First-principles data

Formula & Case & Theory & Remark & TS energy relative to separated reactants [eV] & Activation barrier from the adsorbed state [eV] \\
\hline
a-SiO2 (4.1 OH/nm²) & reaction MoF6 → MoF5* + F* at a full inhibitor layer of butylphosphonic acid (bound by BuPO3H2 + OH* → PC4H10O3* + H2O; 3.4 per nm²), less one molecule per cell,, surface cell area 1.45 nm² & r2SCAN+rVV10 & not checked against measurements; an unconfirmed saddle; one patch of a glass that a learned potential made; the slab has a lower form & 0.37 & 1.45 \\